DFT results

HfO<sub>2</sub> (P4<sub>2</sub>/nmc, No. 137) by GGA-PBE → static relative permittivity 136.6; vs lab value: HfO2 (phase not stated): static permittivity = 25 (298 K)
21R-SiC, +4.5% uniaxial strain along [1-100] by GGA-PBE → hole effective mass (harmonic mean over directions) 0.569 m_0; vs lab value: unstrained SiC (α, hexagonal, P63mc): hole mass = 1 m_e